Calculated properties

## Cu2STe (I-42d)
HSE06 results
volume: 21.0 Å³ per atom

## Cd3Pb3S2Se4 (P-3m1)
PBEsol results
elastic constant C44: 37.27 GPa
Poisson's ratio (Hill average): 0.304
longitudinal speed of sound in a polycrystal: 3.685 km/s
transverse speed of sound in a polycrystal: 1.953 km/s
elastic Debye temperature: 224.7 K

## Hf3InO (Cmcm)
MACE-MPA-0 (machine-learned potential) results
volume: 17.6 Å³ per atom

## SrPdAl2 (P21/m)
r2SCAN results
mean distance from the Pd site to its 6 nearest neighbours: 2.574 Å

## C2Lu2N4O (C2/c), -0.5% (001) biaxial strain
HSE12 results
calculated band gap: 5.33 eV

## AsBi3Ga3In (Amm2)
PET-OMat-S (machine-learned potential) results
lowest optical phonon at the zone centre (negative if imaginary): 21.61 cm⁻¹

## Al4GeSb2Se (I-42m), on the lattice of Ga4GeSb2Se
r2SCAN results
bulk modulus: 60 GPa

## MnRh2S4 (Fd-3m)
LDA results
calculated smallest direct gap: 0.555 eV

## Bi4Ge3O12 (I4/mmm), +4.5% strain applied along the [110] axis
vdW-DF3-opt1 results
calculated smallest direct gap: 1.593 eV
experimental value: unstrained Bi4Ge3O12 (eulytite, I-43d): band gap = 4.1 eV (298 K, approximate value)

## C6H3F3 (C2/c), at 6 GPa
HSE06+D3(BJ) results
remark: doubtful
hole mass (harmonic mean over directions): 3.098 m_e

## Ge2Pt7Si2 (P3m1)
LDA results
remark: doubtful: it includes the strain energy of another functional's geometry
energy of formation: -0.34 eV per atom

## F6In2MnZn (Fm-3m), -1% strain applied along the [110] axis
PBEsol results
density: 5.369 g/cm³
mean distance to the nearest neighbour: 2.227 Å
shortest distance from Zn to its first shell of neighbours: 2.046 Å
longest distance from Zn to its first shell of neighbours: 2.057 Å
mean transverse strain: 0.374 %

## Cu3O12Sn4Sr (Im-3)
r2SCAN results
Poisson's ratio (Hill average): 0.288
longitudinal speed of sound in a polycrystal: 6.909 km/s
transverse speed of sound in a polycrystal: 3.767 km/s
elastic Debye temperature: 555.0 K

## W4CuAgGa2 (Pm)
AM05 results
density of states within about 0.2 eV of the Fermi level: 0.456 states/eV per atom

## Cu2HgPbSe2Te2 (C2), -2% strain applied along the [001] axis
r2SCAN results
calculated band gap: 0.00 eV

## 1T-MoS2, at a pressure of 1 GPa
r2SCAN+D3(BJ) results
change in volume: -2.035 %